Calculated properties

HfTiV2O8 (space group Pm) was studied in DFT (PBE), where its mean Ti–neighbor distance (5 nearest neighbors) equals 1.930 Å and its mean Hf–neighbor distance (5 nearest neighbors) equals 2.025 Å.